DFT results

BCaNi4 (#191), (21-30) face, no spin by PBEsol -> γ_surf 2.10 J m⁻²
F5Sr2 (#12), (111) face by r2SCAN -> γ_surf 0.40 J m⁻²
Bi4La5Se (#71), (105) face by r2SCAN+rVV10 -> γ_surf 0.64 J m⁻²
Cu4LiTh (#216), (331) face by r2SCAN -> γ_surf 1.44 J m⁻²
S4Sn3 (#12), (10-1) face by r2SCAN+rVV10 -> γ_surf 0.30 J m⁻²
SrInSnH (P3m1), (0001) surface by r2SCAN+rVV10 (remark: may be polar) -> γ_surf 0.80 J m⁻²
AlCr4 (#87), (130) face by r2SCAN -> γ_surf 2.36 J m⁻²
Sr2Ca2Al15 (R-3m), (0001) surface, another cut by r2SCAN -> γ_surf 0.59 J m⁻²
Ni3TmZn9 (#12), (011) face, no spin by r2SCAN -> γ_surf 1.43 J m⁻²
IrTiZr (#74), (103) face by r2SCAN -> γ_surf 2.41 J m⁻²
Al16Hf6Ir7 (#225), (111) face by r2SCAN -> γ_surf 1.94 J m⁻²
YMn7O12 (Im-3), (321) surface by r2SCAN -> γ_surf 1.23 J m⁻²